Computed values

PET-MAD-S 1.6+D3(BJ) (machine-learned potential) run on Zn₃HgCd₂S₆ [P3m1] finished: lowest optical phonon at the zone centre (negative if imaginary) = 20.39 cm⁻¹
PET-OMat-S (machine-learned potential) run on PtTi₄ [R-3m] finished: elastic constant C44 = 50.73 GPa, Poisson's ratio (Hill average) = 0.328, longitudinal speed of sound in a polycrystal = 4.960 km/s, transverse speed of sound in a polycrystal = 2.508 km/s, elastic Debye temperature = 330.6 K